Simulation summary

crystal	symmetry	case	method	remark	result
gas-phase protolysis RhCp(CO)2 + HCOOH → Rh(HCOO)(CO)2 + CpH	-	-	transition-state theory with Eckart tunneling on r2SCAN-D4//ωB97X-D3(BJ)	the same calculation in ωB97M-V missed its lab check on rates; part of the path wasn't followed, so the barrier may be higher	log₁₀[k_∞(100 °C)/(cm³ molec⁻¹ s⁻¹)] -24.7; log₁₀[k_∞(200 °C)/(cm³ molec⁻¹ s⁻¹)] -22.7; log₁₀[k_∞(300 °C)/(cm³ molec⁻¹ s⁻¹)] -21.3; log₁₀[k_∞(400 °C)/(cm³ molec⁻¹ s⁻¹)] -20.3
2H-phase WSe2 (P63/mmc) with 4.17% Ta-for-W substitution (dopant concentration 6.7×10²⁰ cm⁻³)	-	layered bulk, periodic dopants (q = 0), undoped r2SCAN+rVV10 cell, w/o SOC	TASK on r2SCAN+rVV10 geometries	not checked against measurements	number of free holes per dopant atom 1
one Mn atom on free-standing graphene with a single C vacancy, at 2% biaxial tension	-	at the transition state for passing through	r2SCAN+rVV10	-	out-of-plane distance from the center plane of the sheet 0.00 Å; QTAIM charge of Mn 1.08 e; Hirshfeld atomic spin moment, Mn 2.68 μB; total magnetic moment 3 μB; minimum Mn–C distance 1.73 Å; E_def(sheet) 0.85 eV
amorphous Si3N4 film surface with NH2 and NH site densities of 4.3 and 4.3 nm⁻², respectively	-	reaction [C4H7O2]* + Hf(NMe2)4 → NMe2* + [C4H7O2]Hf(NMe2)3 (Hf(NMe2)4 = tetrakis(dimethylamido)hafnium) at a full inhibitor layer of butanoic acid (bound by nPrCOOH + NH2* → C4H7O2* + NH3; 4.3 per nm²), less one molecule per cell,, 1.16 nm² supercell, gas pressure 10 Pa	transition-state theory on rev-vdW-DF2//r2SCAN+rVV10	not checked against measurements; a higher saddle may lie on the way; its edge-sharing tetrahedra may be unusually reactive; one patch of a glass that a learned potential made; the slab has a lower form; with estimated vibrations	log10 of net reaction events per site per second at 150 °C, disregarding competing reactions -36.2; log10 of net reaction events per site per second at 250 °C, disregarding competing reactions -30.6; log10 of net reaction events per site per second at 350 °C, disregarding competing reactions -26.7
gaseous YCl2⁻	-	singlet, anion of: yttrium dichloride	ωB97X-D3(BJ)	-	harmonic vibrational frequency of mode 3 of 4 (ascending order) 283 cm^-1; harmonic vibrational frequency of mode 4 of 4 (ascending order) 333 cm^-1
[AgCl(H2O)2] species in an aqueous medium	-	distorted T-shaped, singlet	B3LYP-D4/C-PCM with no outer waters	-	highest harmonic frequency 3844 cm^-1
amorphous phase of In-Ga-Zn-O with 3:2:1 cation stoichiometry	-	O atom (bonded to 2 In, 1 Ga and 1 Zn; 3.77 Å from the defect) at an O vacancy holding one H (charge +1; as H on metal; the missing O was bonded to 2 In and 2 Ga; nearest metals Ga at 2.1 Å, In at 2.2 Å, In at 2.2 Å, Ga at 2.4 Å and In at 3.5 Å)	DFT-r2SCAN	such values missed their lab check; a learned potential made the glass	¹⁷O C_Q 2.04 MHz; quadrupolar asymmetry parameter η_Q 0.55
elemental silicon	-	Si_i, charge -1, spin 1/2, about C2v symmetry, nucleus: Si with 4 Si at 2.29 to 2.46 Å, part of the defect and with the most spin, mean of 2 alike	DD-PBE0 on HSE06 geometries	probably depends on the cell's size; sensitive to the k-mesh; the isotropic part lacks core polarization	isotropic hyperfine interaction with the ²⁹Si nucleus -9.33 MHz; ²⁹Si anisotropic HFCC A_aniso (A∥ = A_iso + 2A_aniso) -14.7 MHz
clean Ru(0001)	-	reaction [C4H7O]* + Hf(NEtMe)4 → NEtMe* + [C4H7O]Hf(NEtMe)3* (Hf(NEtMe)4 = tetrakis(ethylmethylamido)hafnium) at a full inhibitor layer of butanal (bound by butanal → C4H7O* + ½ H2; 3.8 per nm²), less one molecule per cell,, cell footprint 1.57 nm²	r2SCAN+rVV10	-	r‡(Hf–O) for the reacting atoms 2.10 Å; r‡(Hf–N) for the reacting atoms 3.46 Å; r‡(N–Ru) for the reacting atoms 2.04 Å
h-boron nitride	-	C_B, at the measured lattice, charge +1, D3h symmetry, atom: the defect's C, with 3 N as neighbours	RPBE	-	highest local vibrational mode (LVM) frequency with only this atom allowed to move 1197 cm^-1
gas-phase dissociation MoCl4(PMe3) → MoCl4 + PMe3	-	-	B2GP-PLYP-D3(BJ)//ωB97X-D3(BJ)	not checked against measurements	0 K bond dissociation energy 1.60 eV
the gas-phase dissociative electron attachment e⁻ + Ru(allyl)Cl(CO)3 → Ru(allyl)(CO)3 + Cl⁻	-	-	B2GP-PLYP-D3(BJ)//ωB97X-D3(BJ)	not checked against measurements	0 K thermochemical limit for the reaction -0.04 eV
Al5W	#182	anti-site disordering, LRO parameter -0.01, ordered = 1, random = 0	DFT-PBEsol	a cell changed shape, which a film might not allow	D_calc 5.68 g/cm³; ΔV/V_0 vs. the defect-free crystal with equal site count (uncertainty ≥ 0.5 percentage points) 2.8 %
gas-phase silyl group transfer between WCl5 and Si2H6 producing W(SiH3)Cl4 and SiH3Cl	-	-	ωB97M-V//ωB97X-D3(BJ)	not checked against measurements; strong spin-orbit coupling is left out	enthalpy of the doublet transition state relative to the separated reactants at 298 K 113.1 kJ mol⁻¹
Ir(111), with a quarter layer of O in fcc hollows (2×2)	-	reaction Ru(EtCp)2 → C14H17Ru* + H* (dissociative adsorption), 1.02 nm² cell	r2SCAN+rVV10	-	R(H-C) in the transition-state geometry, bond broken 1.59 Å; minimum possible magnitude of the imaginary frequency at the saddle point 828 cm^-1
(0001)-oriented LaF3 surface	-	reaction La(OiPr)* + 2 F* → La vacancy + LaF2(OiPr)(g) at a top La atom (originally bonded to 9 F), simulation cell with a 1.33 nm² cross-section parallel to the surface	ωB97M-V//r2SCAN+rVV10	not checked against measurements	energy cost of releasing the etch product from the surface into the gas phase 6.85 eV